First-principles data

Calculations on the (001) surface of AgCuCdSiSe4 (I-4) with r²SCAN (remark: may be polar) yield a surface energy of 0.51 J/m².
With r²SCAN, we obtain for the (01-11) surface of Dy2O2Se (P-3m1) a surface energy of 0.73 J/m².
Calculations on a (001) slab of Ti₂AlGeSi₂ (Amm2, orthorhombic) with r²SCAN yield a surface energy of 1.61 J/m².
With r2SCAN+U+rVV10, we obtain for the (10-1) surface of monoclinic CuO (C2/c) a surface energy of 1.23 J/m².